HSE06 + a hydrogenic model with r²SCAN's band mass predicts that P<sub>i</sub> in wurtzite InN (space group P6<sub>3</sub>mc) (remark: an unsure finite-size correction; a lower state may be missing; this method missed its lab check) has a (4+/3+) CTL above the VBM of 0.59 eV, a (4+/3+) CTL below the CBM of 0.09 eV, a (3+/2+) CTL above the VBM of 0.63 eV, a (3+/2+) CTL below the CBM of 0.05 eV, a (2+/+) CTL above the VBM of 0.66 eV and a (2+/+) CTL below the CBM of 0.02 eV.
hybrid DFT (HSE06) gives Co<sub>Al</sub> in zinc-blende AlSb (remark: spin-orbit coupling matters here, and is left out; may be too deep; less sure for a partly filled d or f shell; a charge may not be stable; this method missed its lab check) a (-/2-) CTL above the VBM of 1.74 eV and a (-/2-) CTL below the CBM of 0.02 eV.
r²SCAN+rVV10 with spin–orbit coupling gives substitutional W on the Mo site with an adjacent H adatom in freestanding single-layer 2H-MoSe<sub>2</sub> (remark: the same atoms are lower as another defect; such values missed their lab check) a (+/0) CTL above the VBM of 0.61 eV, a (+/0) CTL below the CBM of 0.85 eV, a position of the +1/0 defect transition level relative to E<sub>vac</sub> of -4.87 eV, a (0/-) CTL above the VBM of 1.43 eV, a (0/-) CTL below the CBM of 0.03 eV and a position of the 0/-1 defect transition level relative to E<sub>vac</sub> of -4.05 eV.
G0W0@r²SCAN + r²SCAN relaxation energies gives interstitial P in rutile MgF2 (space group P42/mnm) (remark: a lower state may be missing; a charge may not be stable; the host's gap may be too narrow; not converged with the cell's size; not checked against measurements) a (-/2-) CTL above the VBM of 10.32 eV.